First-principles data

At the r²SCAN level, Y₂CuZn₅ (space group Cmcm, #63) shows a colour CIELAB (L*) of 83, a colour CIELAB (a*) of 0.00, a colour CIELAB (b*) of 15 and a colour CIELAB (C*) of 15.
At the r²SCAN+rVV10 level, RbLiSbCl₆ (space group P312, #149) shows a mean Bader basin volume (Rb) of 28.7 Å³, a mean Bader basin volume (Li) of 3.6 Å³, a mean Bader basin volume (Sb) of 15.3 Å³ and a mean Bader basin volume (Cl) of 33.3 Å³.
According to r²SCAN, Eu₂Co₂GeC (space group Immm, #71) has a resistivity times mean free path along worst axis of 134 ×10⁻¹⁶ Ω m².
According to r²SCAN, La₂CoCuGe₄ (space group Amm2, #38) has a volume of 19.7 Å³ per atom.
At the r²SCAN level, TiW (space group Amm2, #38) shows a plasma frequency of 4.52 eV, a rms Fermi velocity of 3.67 ×10⁵ m/s, a resistivity times mean free path of 10.1 ×10⁻¹⁶ Ω m², a lowest plasma frequency of 4.04 eV, a highest plasma frequency of 5.16 eV and a resistivity times mean free path along best axis of 7.91 ×10⁻¹⁶ Ω m².
According to r²SCAN+rVV10, Tl2CuSbS4 (space group I-4) has a nearest neighbours (Cu–S) of 2.28 Å, a nearest neighbours (Sb–S) of 2.39 Å and a nearest neighbours (Tl–S) of 3.13 Å.
According to r²SCAN, Nb₄P₃ (space group Cmcm, #63) has a formation energy of -1.01 eV per atom.
At the r²SCAN level, MnCoPdAl (space group F4̄3m, #216) shows a wavelength (dip in reflectance) of 440 nm and a reflectance (dip in reflectance) of 38 %.
According to r²SCAN+rVV10, La3AgSiTe7 (space group P63) has an elastic constant (C11) of 79.3 GPa, an elastic constant (C12) of 27.7 GPa, an elastic constant (C13) of 31.0 GPa, an elastic constant (C33) of 81.3 GPa and an elastic constant (C44) of 23.2 GPa.
According to r²SCAN, Hf3Zn2Ga4 (space group C2/m) has an elastic constant (C11) of 245 GPa, an elastic constant (C12) of 81.8 GPa, an elastic constant (C13) of 47.8 GPa, an elastic constant (C22) of 235 GPa, an elastic constant (C23) of 81.6 GPa and an elastic constant (C33) of 249 GPa.
At the r²SCAN+U level, CuCr₂PuO₈ (space group Cmmm, #65) shows a volume of 10.8 Å³ per atom.
According to r²SCAN, Ti2VRh (space group P4/mmm) has a field gradient Vzz (Ti) of 0.06 ×10²¹ V/m², a field gradient's asymmetry (Ti) of 0.00, a quadrupole coupling size (Ti) of 0.344 MHz, a highest NQR line (Ti) of 0.074 MHz, a field gradient Vzz (V) of 4.22 ×10²¹ V/m² and a field gradient's asymmetry (V) of 0.00.
According to r²SCAN+rVV10 shifted to the HSE06 gap, PuBr₃F (space group P1, #1) has a refractive index at 589 nm (at 9° from c) of 2.03, a refractive index at 589 nm (at 15° from b) of 2.12 and a refractive index at 589 nm (nearly perpendicular to the bc plane) of 2.24.
According to r²SCAN, K₃Cu₂HP₄O₁₄ (space group P1̄, #2) has a net magnetic moment of 0.00 μB per atom.
According to r²SCAN, Sc₄Pt₂Ga₅ (space group P2/m, #10) has a permittivity at 633 nm (ε1) of -6.8 and a permittivity at 633 nm (ε2) of 16.
At the r²SCAN+rVV10 level, Ra2BiI (space group R-3m) shows a theoretical least direct gap with spin-orbit coupling of 0.81 eV.
At the r²SCAN+rVV10 level, SrAuSb (space group P63/mmc) shows a shear modulus of 32.8 GPa, a Young's modulus of 82.6 GPa, a Poisson ratio of 0.26, a density of 8.13 g/cm³, a hydrostatic bulk modulus of 51.7 GPa and a universal anisotropy index of 0.58.
At the r²SCAN level, LaSc2Mg (space group Immm) shows a volume of 27.6 Å³ per atom.
According to r²SCAN, LaCuZnIn (space group F4̄3m, #216) has a colour CIELAB (L*) of 82, a colour CIELAB (a*) of 2, a colour CIELAB (b*) of 13 and a colour CIELAB (C*) of 14.
At the r²SCAN shifted to the HSE06 gap level, PbZnIn₂O₆ (space group R3, #146) shows a theoretical onset above band gap of 0.54 eV, an onset of direct absorption at 10 per μm of 3.11 eV, a direct absorption at 589 nm of 0.19 per μm and an efficiency of an ideal solar cell 0.5 μm thick by direct absorption of 12.8 %.
At the r²SCAN level, Ba₅Zn₄Ga (space group P4/mmm, #123) shows an interband ε2 (0.5 eV) of 46, an interband ε2 (0.75 eV) of 34, an interband ε2 (1 eV) of 29, an interband ε2 (1.25 eV) of 17, an interband ε2 (1.5 eV) of 13 and an interband ε2 (2 eV) of 14.
At the r²SCAN+U+rVV10 level, RbBa₂MnCl₈ (space group P1̄, #2) shows a mean Bader basin volume (Rb) of 29.1 Å³, a mean Bader basin volume (Ba) of 26.3 Å³, a mean Bader basin volume (Mn) of 9.6 Å³ and a mean Bader basin volume (Cl) of 32.1 Å³.
Experiment gives CaCl2 (orthorhombic C35, Pnnm) a formation enthalpy of -785.8 kJ/mol (298 K). At the r²SCAN+rVV10 level, CaCl₂ (space group P4₂/mnm, #136) shows a formation energy of -2.79 eV per atom.
According to r²SCAN, Ti₆GaSn₂ (space group P6̄2m, #189) has a mean Bader basin volume (Ti) of 13.4 Å³, a mean Bader basin volume (Ga) of 23.8 Å³ and a mean Bader basin volume (Sn) of 29.8 Å³.
At the r²SCAN level, Ca₂NiRhGe₄ (space group Amm2, #38) shows an interband ε2 (0.5 eV) of 54, an interband ε2 (0.75 eV) of 26, an interband ε2 (1 eV) of 22, an interband ε2 (1.25 eV) of 20, an interband ε2 (1.5 eV) of 15 and an interband ε2 (2 eV) of 11.
At the r²SCAN level, CaZnGeO₄ (space group Cmcm, #63) shows a mean Bader basin volume (Ca) of 11.5 Å³, a mean Bader basin volume (Zn) of 11.2 Å³, a mean Bader basin volume (Ge) of 7.9 Å³ and a mean Bader basin volume (O) of 14.7 Å³.
At the r²SCAN level, Ti₉NbZn₂ (space group P4/mmm, #123) shows a largest spin moment within a sphere of 0.83 μB and a best other order less best altermagnet of -8.9 meV per magnetic atom.
As measured, CuFeO2 (R-3m) has a band gap of 1.5 eV (p-type). At the HSE06 level, 2H-CuFeO₂ (space group P6₃/mmc, #194) shows a theoretical band gap of 1.83 eV.
According to r²SCAN+rVV10, C₉H₁₀Br₂O (space group P1̄, #2) has a formation energy of -0.13 eV per atom.
At the r²SCAN level, ScFeRuSi₂ (space group I4̄m2, #119) shows an interband ε2 (3 eV) of 12 and an interband ε2 (5 eV) of 9.0.
According to r²SCAN+rVV10 shifted to the HSE06 gap, HgGa2Se2 (space group R-3m) has a theoretical onset above band gap of 0.28 eV, an onset of direct absorption at 10 per μm of 2.66 eV, a direct absorption at 589 nm of 1.1 per μm and an efficiency of an ideal solar cell 0.5 μm thick by direct absorption of 19.6 %.
At the r²SCAN level, K₂LiMnP₂ (space group Ibam, #72) shows a volume of 23.2 Å³ per atom.